1. gallium nitride, Ga-site Ru, charge 0, spin 1/2, about Cs symmetry, nucleus: Ga with 4 N at 1.94 to 1.96 Å, 3.11 Å from the atom with the most spin, mean of 2 alike: PBEsol on HSE06 geometries nuclear quadrupole coupling constant (NQCC) of gallium-69 -4.58 MHz, Voronoi spin population of the atom 0.001 electrons
2. IGZO [P2/m, No. 10], complex formed by Ga-site Sn and a Zn-on-Ga antisite, Ga and Zn ordered in rows, charge +1, spin 1/2, about C1 symmetry, nucleus: Ga with 5 O at 1.85 to 2.15 Å, 1.94 Å from the atom with the most spin: r2SCAN on HSE06 geometries nuclear quadrupole coupling constant (NQCC) of gallium-69 14.5 MHz, Voronoi spin population of the atom -0.008 electrons
3. β-gallium oxide, complex formed by O-site C and Ga-site Mg, charge +2, spin 1/2, on the O site with 3 Ga at a mean 1.91 Å and the Ga site with 6 O at a mean 2.00 Å, about C1 symmetry, nucleus: Ga with 4 O at 1.79 to 1.95 Å, 2.59 Å from the atom with the most spin: HSE06 nuclear quadrupole coupling constant (NQCC) of gallium-69 39.7 MHz, η_Q 0.46, Voronoi spin population of the atom 0.017 electrons, integrated s spin density inside the atomic PAW sphere 0.005 electrons, PAW-sphere p spin population of the atom 0.007 electrons, d contribution to the site's PAW-sphere spin magnetisation 0.005 electrons
4. alpha-alumina, complex formed by Al-site Ga and Al-site Mg, charge 0, spin 1/2, about C1 symmetry, nucleus: Ga with 5 O at 1.84 to 2.08 Å, part of the defect, 2.33 Å from the atom with the most spin: DD-PBE0 on HSE06 geometries nuclear quadrupole coupling constant (NQCC) of gallium-69 26.8 MHz, Voronoi spin population of the atom 0.000 electrons